DFT results

junction between KNbO3 and PbSnO3 (substrate: PbSnO3(001)) by a dielectric-dependent hybrid + SOC (remark: this method failed a lab check: barrier for electrons) → ΔE_c (PbSnO3 relative to KNbO3) 0.576 eV
rhombohedral CsICl2 (10-11)/tetragonal SnO2 (100) interface by r2SCAN+rVV10 → work of separation W_sep 0.41 J m⁻², shortest interfacial contact distance 2.15 Å, interface dipole potential step ΔV 0.45 eV
Zn on InP(110) by r2SCAN → areal energy density of the interface 0.70 J m⁻²
F as an interstitial at the interface of PtSi(110) on Si0.5Ge0.5(111), 1.25×10¹⁴ per cm² by HSE06 (remark: another sort of site lies lower; a lone dopant may differ; an idealized interface; the same calculation in r2SCAN failed its lab check) → dopant energy at the interface relative to that in bulk Si0.5Ge0.5 -1.27 eV, dopant energy at the interface relative to that in bulk PtSi -2.79 eV, dopant energy in bulk PtSi relative to bulk Si0.5Ge0.5 1.52 eV
single-layer ZrSe2 in contact with Pd (111) by r2SCAN+rVV10 with HSE06 band edges (remark: this method failed a lab check: a barrier's change between two contacts, against spectra) → electron Schottky barrier 0.436 eV, hole Schottky barrier 0.606 eV
MgAg/AlN (0001) Schottky contact by r2SCAN → areal energy density of the interface 1.84 J m⁻²
D0a TaNi3 (001)/hexagonal WS2 (0001) interface by r2SCAN+rVV10 (remark: this method failed a lab check: work of separation) → work of separation W_sep 1.17 J m⁻²
Ir/α-Ga2O3 (11-20) Schottky contact by r2SCAN → areal energy density of the interface 2.63 J m⁻²
B2 PrMg (110)/wurtz-stannite AgCd2GaS4 (100) interface by r2SCAN+rVV10 → shortest interfacial contact distance 2.50 Å, interface dipole potential step ΔV -1.01 eV
F-43m InP(110) on P-4m2 InGaP2(112) [zincblende (110)], fit 2 by r2SCAN+rVV10 with HSE06 band edges (remark: not checked against measurements) → ΔE_v (InP relative to InGaP2) 0.03 eV, ΔE_c (InP relative to InGaP2) -0.37 eV
P213 CoSi(110) on P21/m TiS3(001) by r2SCAN+rVV10 with HSE06 band edges (remark: this method failed a lab check: a barrier's change between two metals on one substrate) → electron Schottky barrier 0.21 eV, hole Schottky barrier 0.87 eV
ZrSi on Cd2SeTe(001) by r2SCAN with HSE06 band edges (remark: this method failed a lab check: a barrier's change between two contacts on one III–V crystal; this method failed a lab check: a barrier's change between two nitrides or other such compounds on Si or Ge) → electron Schottky barrier 0.20 eV, hole Schottky barrier 0.90 eV
ferroelectric orthorhombic ZrO2 (100)/PbFCl-type BaHCl (001) interface by r2SCAN+rVV10 → work of separation W_sep 0.38 J m⁻², shortest interfacial contact distance 2.71 Å, interface dipole potential step ΔV -0.16 eV
Chevrel-phase Mo3Te4 (10-11)/body-centered tetragonal In (001) interface by r2SCAN+rVV10 → work of separation W_sep 0.85 J m⁻², shortest interfacial contact distance 2.99 Å, contact potential across the interface 0.99 eV
C49-TiSi2/Si (110) Schottky contact, with interfacial Ga by r2SCAN → areal energy density of the interface 1.20 J m⁻²
cubic Fe (100)/tetragonal ZnGa2Se4 (100) interface by r2SCAN+rVV10 (remark: this method failed a lab check: work of separation) → work of separation W_sep 1.54 J m⁻²
Fm-3m Cu(100) on Pm-3m LaAlO3(100) by r2SCAN+rVV10 → shortest interfacial contact distance 2.12 Å, interface dipole potential step ΔV 1.62 eV
HfSiO4/crystalline Nb3W interface, interfacial oxygen 2 nm⁻² by r2SCAN with HSE06 band edges (remark: a learned potential made the glass; doubtful) → hole Schottky barrier 4.382 eV
Er3Si5 on AlSb(001) by r2SCAN → areal energy density of the interface 0.30 J m⁻²
1L-Mo0.25W0.75Te2/1L-MoTeS by r2SCAN+rVV10 with HSE06 band edges (remark: unreliable, as it has next to no gap; this method failed a lab check: barrier for holes) → ΔE_v (MoTeS relative to Mo0.25W0.75Te2) -1.252 eV
Y0.5Bi0.5ScO3/CaSnO3 on CaSnO3(001) by a dielectric-dependent hybrid + SOC → ΔE_v (Y0.5Bi0.5ScO3 relative to CaSnO3) 1.793 eV, calculated energy gap of Y0.5Bi0.5ScO3 4.193 eV, calculated energy gap of CaSnO3 4.986 eV
Zr3Au/BP (110) Schottky contact by r2SCAN with HSE06 band edges (remark: this method failed its lab check) → electron Schottky barrier 1.44 eV, hole Schottky barrier 0.51 eV
I4/mcm Mo2B(101) on P3121 Te(10-10) by r2SCAN+rVV10 → shortest interfacial contact distance 2.26 Å, interface dipole potential step ΔV -0.35 eV
kagome CoSn (0001)/tetragonal MoSi2 (110) interface by r2SCAN+rVV10 → work of separation W_sep 4.28 J m⁻², shortest interfacial contact distance 2.34 Å, contact potential across the interface 0.56 eV
Pm-3m LaPd3(100) on Pnma MoO3(100) by r2SCAN+rVV10 (remark: this method failed a lab check: work of separation) → work of separation W_sep 2.27 J m⁻²
ZrO2/crystalline Hf3NbN4 interface, interfacial oxygen 2 nm⁻² by r2SCAN (remark: a learned potential made the glass) → vacuum work function of the electrode cleaved from the insulator 4.807 eV, unrelaxed interfacial separation energy per unit area 4.541 J m⁻²
junction between AlGaN (Al content 25%) and GaN (substrate: ZnO(0001)) by HSE06 + SOC (remark: this method failed a lab check: barrier for holes) → ΔE_v (Al0.25Ga0.75N relative to GaN) -0.139 eV
chalcopyrite CuInTe2 (110)/tetragonal CdSnAs2 (110) interface by r2SCAN+rVV10 → ideal work of separation 1.14 J m⁻², shortest interfacial contact distance 2.35 Å, interfacial dipole shift -0.06 eV
tetragonal ZnGeP2 (101)/cubic Li2S (110) interface by r2SCAN+rVV10 → work of separation W_sep 0.65 J m⁻², shortest interfacial contact distance 2.30 Å, interface dipole potential step ΔV 0.79 eV
Pu2C3-type Y2C3 (100)/tetragonal BaCu2O2 (001) by r2SCAN+rVV10 with HSE06 band edges (remark: this method failed a lab check: a barrier's change between two metals on one substrate) → electron Schottky barrier 0.20 eV, hole Schottky barrier 2.38 eV
Pt5Ga3/c-BN (001) Schottky contact by r2SCAN with HSE06 band edges (remark: this method failed its lab check) → electron Schottky barrier 3.21 eV, hole Schottky barrier 2.57 eV
Pca21 ZrO2(100) on P42/mnm MoO2(001) by r2SCAN+rVV10 (remark: this method missed its lab check) → out-of-plane electronic dielectric constant of the film 4.90